crystal  system  functional  remark  result
amorphous 2:1:1 indium-gallium-zinc oxide  O atom (neighbours Ga at 1.93 Å (which has 5 O), Zn at 1.98 Å (4 O), In at 2.25 Å (5 O), In at 2.37 Å (5 O); 2.55 Å from the defect) at an O vacancy (charge 0; the missing O was bonded to 1 In, 1 Ga and 1 Zn; nearest metals Ga at 1.4 Å, In at 1.8 Å, Zn at 2.0 Å, In at 3.6 Å and In at 3.8 Å)  HSE06 ΔSCF on r²SCAN geometries  not checked against measurements; a learned potential made the glass  O 1s core-level binding energy shift relative to the O average in the defect-free film -0.40 eV
transition state for the gas-phase protolysis reaction MoOCl₄ + CH₃OH → MoO(CH₃O)Cl₃ + HCl  S = 0 pathway  ωB97X-D3(BJ)  -  forming H–Cl bond length 1.51 angstrom; MBO(H···Cl) for the bond being formed 0.58
clean Si-Co-Si trilayer-terminated CoSi₂(111)  surface Si atom (bonded to 3 Co and 2 Si, and to N of the adsorbate; level with the adsorbate-free surface's top heavy atom; one of 3 alike) beside intact adsorbed Ti(NMe2)4, surface coverage 0.91 nm⁻²  r²SCAN+rVV10  -  shortest Si–Co bond length 2.27 angstrom; largest bonded Si–Co distance 2.29 angstrom; d_min(Si–Si) 2.59 angstrom; longest Si–Si bond length 2.61 angstrom; surface–adsorbate Si–N bond length 1.85 angstrom
w-Zn₀.₆₇Mg₀.₃₃O:Be with Be at 16.7% of cation sites  single-domain, fully relaxed Zn₂₄Mg₁₆Be₈O₄₈ supercell, one special quasi-random structure  r²SCAN+rVV10  this method missed its lab check  piezoelectric charge coefficient (d33) 13.3 pm/V; piezoelectric charge coefficient (d31) -6.1 pm/V; piezoelectric charge coefficient (d15) -8.5 pm/V; d33,f of a substrate-clamped film along the c axis 6.86 pm/V
2×1-reconstructed Si(100) with both atoms of each dimer terminated by one H apiece  reaction [C4H9O3P]H* + Ru(EtCp)2 → [C4H9O3P]Ru(EtCp)* + EtCpH (Ru(EtCp)2 = bis(ethylcyclopentadienyl)ruthenium) at a full inhibitor layer of butylphosphonic acid (bound by BuPO3H2 + H* → PC4H10O3* + H2; 5.1 per nm²), less one molecule per cell,, 1.18 nm² slab cell, gas phase at 10 Pa  transition-state theory on HSE06-D3(BJ)//r²SCAN+rVV10  not checked against measurements; with estimated vibrations  −kB d ln k_des/d(1/T) of the gaseous product at 250 °C 0.80 eV; log10(k_des/s⁻¹) of the gaseous product at 250 °C 10.0
dissociation of adsorbed SiBrI₃ into SiI₃* and Br* on Si-terminated NbSi₂(101̄2)  -  harmonic transition-state theory on rev-vdW-DF2  this method missed its lab check on barriers; the path may rise further; it probably has a faster way to split; only an estimate, as no saddle converged; further bonds break past the saddle  log10 of the forward rate coefficient in s⁻¹ at 200 °C 10.1; log10 of the forward rate coefficient in s⁻¹ at 300 °C 10.4; log10 of the forward rate coefficient in s⁻¹ at 400 °C 10.7; log10 of the site-normalized backward rate constant in s⁻¹ at unit coverages, 300 °C -3.0; log10 of the reactive sticking coefficient at 300 °C -0.1
polar o-ZrO₂ with 3.12% of the cations replaced by Mg and 1.56% of the O sites left vacant as compensation  biaxially strained (+3%) (111) film, one Zr₃₁MgO₆₃ special quasi-random supercell, monodomain state, direction 1 the long axis and direction 3 the polar axis, with P measured from fluorite  LDA  not checked against measurements; the polar phase is strongly distorted  stiffness coefficient C11 295 GPa; stiffness coefficient C22 381 GPa; stiffness coefficient C33 397 GPa; stiffness coefficient C23 121 GPa; stiffness coefficient C13 97 GPa; stiffness coefficient C12 109 GPa
Ga-Zn-O in the amorphous phase (Ga:Zn at. ratio 5:1)  O atom (neighbours Ga at 1.87 Å (which has 5 O), Zn at 1.87 Å (4 O), Ga at 1.88 Å (3 O); 3.17 Å from the defect) at an O vacancy (charge +1; the missing O was bonded to 3 Ga; nearest metals Ga at 2.0 Å, Ga at 2.4 Å, Ga at 2.5 Å, Ga at 3.1 Å and Zn at 3.5 Å)  LAK on r²SCAN geometries  a learned potential made the glass; this form is never the stable one in HSE06  s contribution to the local spin moment in the PAW sphere 0.007 electrons; p-orbital spin population in the atom's PAW sphere 0.069 electrons
monolayer MoS₂ capped with amorphous Al₂O₃  O atom (bonded to 4 Al at 1.87 to 2.25 Å; 3.1 Å into the amorphous Al2O3 from the interface) in a stack  r²SCAN ΔSCF on HSE06+D3(BJ) geometries  atoms' shifts narrowly missed their lab check; one small model of the interface  O 1s binding energy shift relative to the average inside the amorphous Al₂O₃ -0.51 eV
Al on Hf's site in a stack of amorphous HfO2 between Pt(111) electrodes  9.0 Å from the electrode's outer plane at interface 2, in the amorphous HfO2, at a site bonded to 7 O, 9.9×10¹³ per cm²  r2SCAN  one site in one model; the defect moves or rebonds away from this site  defect charge q for the Fermi level at that of the electrode -1 e; electrons donated by the defect to the electrode (Bader) -0.39; aluminum Bader charge 2.58 e; d_min of the Al atom (bond to O) 1.79 angstrom
the reaction CHCHCC* → CHCHC* + C* on Mo/N-terminated β-Mo2N(001)  -  rev-vdW-DF2  not checked against measurements  ΔE of reaction with adsorbates at infinite separation -0.28 eV
low-density a-InGaZnO₄ model with ρ = 5.24 g·cm⁻³  Ga atom (bonded to 4 O; 3.15 Å from the defect) at an O vacancy holding one H (charge -1; as H on metal; the missing O was bonded to 2 In and 1 Ga; nearest metals Ga at 1.8 Å, In at 2.2 Å, In at 2.5 Å, Ga at 3.2 Å and In at 3.5 Å)  r2SCAN  not checked against measurements; a learned potential made the glass; metals trap two of the electrons, and in HSE06 such forms are almost never as stable as charge +1; includes a lasting rearrangement of the glass; without the cell's charged background, about 0.2 eV higher per unit of positive charge; with the core hole its sign may differ  initial-state Ga 1s binding energy relative to the average for gallium in the defect-free film 0.07 eV; Ga 1s binding energy shift in the initial-state approximation, relative to the same atom without the defect 0.15 eV
bare Ir(111)  surface Ir atom (bonded to 9 Ir, and to C of the adsorbate; 0.2 Å above the adsorbate-free surface's top heavy atom) beside reacted COS (split into CO (on Ir) and S (on Ir)), coverage 0.98 per nm²  PBEsol ΔSCF on r²SCAN+rVV10 geometries  its lab check passed, but had no case like this; other products may be lower  Ir 4f7/2 BE (vs. EF, one-point calibration to experiment) 61.00 eV; Ir 4f7/2 BE shift from the substrate signal 0.19 eV
polar o-HfO₂ with 6.25% of the cations replaced by Er and 1.56% of the O sites left vacant as compensation  mechanically free, single SQS configuration Hf₃₀Er₂O₆₃, uniform polarization flip, spacer layers turn polar and polar layers turn into spacers  r²SCAN+rVV10  not checked against measurements  energy offset of the reversed-polarization state from the starting state, without dopant migration 15.3 meV per formula unit; half of the polarisation reversal 2P_s along the c-axis 49.8 μC/cm²
*CO₂ → *CO + *O over Mo(111)  -  RPBE//rev-vdW-DF2  -  forward activation barrier from the adsorbed reactant 0.92 eV; transition-state energy relative to the gas-phase reactant -0.37 eV
a-Si₃N₄ with an areal density of 4.3 per nm² for NH₂ and 4.3 per nm² for NH  reaction [C11H19O2]* + RuO4 → [C11H19O2]O2RuO2* at a full inhibitor layer of 2,2,6,6-tetramethyl-3,5-heptanedione (enol) (bound by Hthd + NH2* → C11H19O2* + NH3; 1.7 per nm²), surface cell area 1.16 nm²  rev-vdW-DF2//r²SCAN+rVV10  not checked against measurements; its edge-sharing tetrahedra may be unusually reactive; one patch of a glass that a learned potential made; the slab has a lower form  transition-state energy relative to the separated reactants 0.66 eV; adsorbed-product state energy with respect to the isolated reactants -0.35 eV
gas-phase ion-pair formation e⁻ + LaCl2(NMe2) → LaCl(NMe2)⁺ + Cl⁻ + e⁻  -  B2GP-PLYP-D3(BJ)//ωB97X-D3(BJ)  not checked against measurements  thermochemical onset at 0 K 7.00 eV
surface reaction RuO₂_ads → RuO_ads + O_ads on Ru(0001) with 5.9 × 10¹⁴ cm⁻² of preadsorbed N  supercell area of 1.02 nm²  harmonic transition-state theory on r²SCAN+rVV10//rev-vdW-DF2  the same calculation in rev-vdW-DF2 missed its lab check on clean surfaces' barriers; any barrier to entering the layer is left out  log10 γ (reaction probability per gas-phase collision with the surface, no blocking by the layer, 300 °C) 0.0
the reaction RuCl2(CO)3* → RuCl(CO)3* + Cl* on Al-terminated RuAl(100)  -  RPBE//rev-vdW-DF2  it probably has a faster way to split; no saddle, as the path falls straight to the products  top of the proposed energy profile, referenced to the adsorbed reactant 0.21 eV; Ea,app along the proposed path (gas-phase reactant as reference) -3.02 eV
TiN(111) with a full monolayer of O at the next-layer N lattice sites and 1/3 ML H bonded to O  MoO2Cl2 adsorbed, 0.93 nm² slab cell, gas phase at 10 Pa  transition-state theory on optB88-vdW//r²SCAN+rVV10  not checked against measurements; crowded by its periodic images; the adsorbed molecule is an ion  common logarithm of the fraction of sites occupied by the intact molecule at equilibrium at 250 °C, disregarding reactions -2.4
the product complex of the gas-phase reaction CoCp(CO)2 + Si(NH2)4 → Co(NH2)(CO)2 + Si(NH2)3(cyclo[CHCHCHCHCH])  singlet; second reactant: a molecular model of an amino group; surface modeled: silicon nitride  ωB97X-D3(BJ)  -  r_Co–C (bond cleaved in the reaction) 2.67 angstrom; Mayer bond order of the Co–C bond broken in the reaction 0.20; r_Si–N (bond cleaved in the reaction) 1.95 angstrom; Mayer bond order of the Si–N bond broken in the reaction 0.76; Co–N separation for the bond created by the reaction 1.95 angstrom; cobalt-nitrogen bond order from Mayer analysis for the bond that the reaction forms 0.62
w-Al₀.₇₅Sc₀.₂₅N with 6.25% Si and 2.08% compensating vacancies on the cation sublattice  (0001) film, -1% biaxial strain, one Al₃₂Sc₁₂Si₃N₄₈ SQS  r²SCAN+rVV10  -  mean BEC of Al perpendicular to c 2.62 e; mean Z*33 of Al (3 ∥ c) 2.72 e; mean BEC of Sc perpendicular to c 3.01 e; mean Z*33 of Sc (3 ∥ c) 3.27 e; mean BEC of Si perpendicular to c 3.19 e; mean Z*33 of Si (3 ∥ c) 3.38 e
(0001) face of SiC (4H polytype) bearing one OH per uppermost Si atom  F atom (bonded to B; accepting an H bond from O; one of 2 alike) of intact adsorbed BF3, surface coverage 1.02 nm⁻²  PBEsol ΔSCF on r²SCAN+rVV10 geometries  its lab check passed, but had no case like this; an idealized termination  BE(F 1s) relative to E_vac of the surface prior to adsorption (single-line experimental calibration) 691.13 eV
4H-SiC (P63mc) doped with nitrogen to 1.0×10²¹ cm⁻³ (2.08% of the silicon sites)  neutral dopant in a periodic supercell, hexagonal site with 4 C neighbors, undoped r2SCAN lattice parameters, 3m site symmetry, without SOC  LAK on r²SCAN geometries  not checked against measurements; another form is close in energy, and other methods may prefer it  M_tot per dopant 1 Bohr magnetons; μ(N) 0.23 Bohr magnetons; magnetic moment on the atoms neighboring N 0.28 Bohr magnetons